{"formula": "Al self-diffusion along the Σ11 (113)[1-10] symmetric tilt grain boundary in fcc Al", "xc": "PBEsol", "remark": "the same calculation in r2SCAN missed its lab check; may depend on the cell's width", "aluminum self-interstitial migration barrier, [1-10] direction [eV]": 0.06}